When BaCaMnCoO$_5$ (space group #139) is calculated with vdW-DF2, the net magnetization is 0.7 μ_B/atom.
We ran MGGAC on Ti$_3$VCrN$_5$ (space group #160) (+2% (0001) biaxial strain, out-of-plane dimension fixed) and found that its net magnetization is 0.3 μ_B/atom.
When KU2Te6 (space group Immm) is calculated with HSE06, the net magnetization is 0.4 μ_B/atom.
We ran r2SCAN on TiCr$_2$AlC$_2$ (space group #194) (sheared by +1.12% between the [11-20] and [0001] axes) and found that its net magnetization is 0.5 μ_B/atom.
When MnFe$_2$Al$_3$ (space group #65) (under 8 GPa) is calculated with LDA, the net magnetization is 0.5 μ_B/atom.
When CaEuFe$_4$Si$_4$ (space group #65) (-3% (010) biaxial strain, out-of-plane dimension fixed) is calculated with r2SCAN (remark: doubtful: it relaxed to a cell whose proportions differ from the given one's by over 8%), the net magnetization is 1.5 μ_B/atom.
When CuAl2-type FeSn$_2$ (-2.4% (001) biaxial strain, out-of-plane dimension fixed) is calculated with WC, the net magnetization is 0.4 μ_B/atom.
When Ba$_3$SrFe$_2$Se$_9$ (space group #156) (under 6 GPa) is calculated with PBEsol (remark: not the ground state), the net magnetization is 0.1 μ_B/atom.
We ran WC on Fe$_2$Pd$_6$CuAg (space group #8) and found that its net magnetization is 0.7 μ_B/atom.
When MnCoPd2Cu8 (space group I4mm) (on the lattice of MnCoPd2Ni8) is calculated with PBEsol, the net magnetization is 0.4 μ_B/atom.
When Co$_6$PtPd (space group #123) is calculated with PBEsol, the net magnetization is 1.4 μ_B/atom.
We ran HSE12 on CoAu2Ni2 (space group I4mm) (on the lattice of CoPd2Ni2) and found that its net magnetization is 0.8 μ_B/atom.
When Hf$_2$VTe$_6$ (space group #12) is calculated with optB88-vdW, the net magnetization is 0.2 μ_B/atom.
When Co$_3$Pd$_5$ (space group #123) (biaxially strained by -1.5% in the (001) plane) is calculated with TM, the net magnetization is 0.9 μ_B/atom.
We ran PBEsol on Fe$_3$Pt$_2$PdNi$_6$ (space group #25) and found that its net magnetization is 1.1 μ_B/atom.
We ran HSEsol on Fe2Co2Pd3 (space group R3m) and found that its net magnetization is 1.6 μ_B/atom.